HSEsol run on In4AlAs2Sb3 (No. 160), (11-20) slab, 4.5 Å film finished: E_vac − E_CBM = 3.58 eV
r2SCAN run on TiCrP (No. 189), (10-10) slab, 22.2 Å film (remark: doubtful) finished: N(E) within ~0.2 eV of E_F = 0.595 states/eV per atom